Computed values

compound  space group  system  functional  result
tetragonal SrCa2LaNi  P4/mmm  -  HSE06  DOS within ~0.4 eV of EF 0.698 states/eV per atom
Sc2Pd2Ag  P4/mbm  neutral B interstitial, 30-atom cell  BEEF-vdW  DOS within ~0.4 eV of EF 0.638 states/eV per atom
monoclinic Mg2ZrIr3  P2/m  Ti on the Zr site (Ti_Zr), 1-in-8 replacement  SCAN+rVV10  DOS within ~0.4 eV of EF 0.308 states/eV per atom
tetragonal TaV2W3  P4/mmm  Re on the W site (Re_W) (next to 8 V and 6 W), 1-in-12 replacement  PBEsol  DOS within ~0.4 eV of EF 0.731 states/eV per atom
rhombohedral AuSn3Te4  R3m  neutral missing Te atom (V_Te) (site 3 of 4), supercell of 32 atoms  HSE06  DOS within ~0.4 eV of EF 0.252 states/eV per atom
tetragonal Y2Pd5Si2  P4/mmm  Bi on the Si site (Bi_Si), 1-in-8 replacement  HSE06  DOS within ~0.4 eV of EF 0.259 states/eV per atom
tetragonal La2Cu3ZnAl4  P-4m2  neutral antisite Al on the La sublattice (Al_La), supercell of 30 atoms  r2SCAN+rVV10+SOC  DOS within ~0.4 eV of EF 0.449 states/eV per atom
Co6AlGe  P4/mmm  neutral Co vacancy (site 3 of 3), 32-atom cell  vdW-DF-C09  DOS within ~0.4 eV of EF 1.272 states/eV per atom; spin polarization ratio near the Fermi energy -62.30 %; total magnetization of the cell 28.03 Bohr magnetons; maximum site-projected spin moment 1.632 Bohr magnetons